DFT results

formula	symmetry	theory	result
Co4Y3B4C3	I4/mmm, No. 139	r²SCAN	intraband plasma frequency 3.25 eV; rms electron group velocity at EF 3.31 ×10⁵ m/s; ρ0λ product 16.9 ×10⁻¹⁶ Ω m²; lowest plasma frequency ωp 1.50 eV; largest principal plasma frequency 3.84 eV; resistivity scaling figure of merit ρλ for the best axis 12.2 ×10⁻¹⁶ Ω m²
Fe3Si	Pm-3n, No. 223	r²SCAN	intraband plasma frequency 4.87 eV; rms electron group velocity at EF 5.21 ×10⁵ m/s; ρ0λ product 12.2 ×10⁻¹⁶ Ω m²; current spin polarisation P 64 %
Tl2SbSe3	C2/m, No. 12	r2SCAN+rVV10	intraband plasma frequency 0.40 eV; rms electron group velocity at EF 2.54 ×10⁵ m/s; ρ0λ product 830 ×10⁻¹⁶ Ω m²; lowest plasma frequency ωp 0.36 eV; largest principal plasma frequency 0.45 eV; resistivity scaling figure of merit ρλ for the best axis 677 ×10⁻¹⁶ Ω m²
In3CuPd6	P2_1/m, No. 11	r²SCAN	intraband plasma frequency 5.28 eV; rms electron group velocity at EF 7.36 ×10⁵ m/s; ρ0λ product 13.4 ×10⁻¹⁶ Ω m²; lowest plasma frequency ωp 4.55 eV; largest principal plasma frequency 6.02 eV; resistivity scaling figure of merit ρλ for the best axis 10.2 ×10⁻¹⁶ Ω m²